We ran DFT (PBEsol) on ZnCdSSe [Pm] and found that its effective mass of electrons is 0.10 mₑ.

We ran SCAN on LuHf₂Zr [Pmm2, No. 25] and found that its D(E) averaged from about 0.2 eV below to about 0.2 eV above EF is 0.732 states/eV per atom and its Fermi-surface average of vF is 3.067 10⁵ m/s.

When Y₄Al₄Ge₃Si [Amm2, No. 38] is calculated with r2SCAN meta-GGA (remark: doubtful: it includes the strain energy of another functional's geometry), the formation energy from the elements is -0.7 eV atom⁻¹.

We ran DFT (PBEsol) on FeSi-type RuSi [P2₁3, No. 198] and found that its cell parameter a is 4.690 angstrom, its ρ_calc is 8.318 g/cm^3, its nearest-neighbor distance averaged over all atoms is 2.378 angstrom, its minimum distance from Ru to its nearest neighbors is 2.378 angstrom and its longest center-to-vertex distance in the Ru coordination polyhedron is 2.873 angstrom. Measurements on it find a = 4.7 Å (cubic, T^4) and a density of 8.25 g/cm³ (FeSi type).

When SnSi₅C₆ [R3, No. 146] (uniaxial [11̄00] strain of -2.25%) is calculated with GW (G0W0@PBEsol), the calculated band gap Eg is 2.9 eV.

We ran DFT (PBEsol) on InGa₃As₄ [Amm2, No. 38] and found that its volume is 24 A^3/atom.

We ran DFT-LDA on an atomically thin sheet of SnSe₂ and found that its lowest zone-centre optic mode frequency (negative when imaginary) is 113.8 cm^-1.

We ran DFT (PBE) on Hf₂ZrO₆ [P3̄m1, No. 164] (at 15 GPa) and found that its effective mass of electrons is 0.93 mₑ.